An isolated sheet of Cr<sub>2</sub>I<sub>2</sub>ClBr<sub>3</sub> (+0.5% in-plane biaxial strain) was studied in MACE-MPA-0+D3(BJ) (machine-learned potential), where its strain energy equals 0.315 meV/atom and its mean in-plane 2D stress (positive = tensile) equals 0.219 N/m.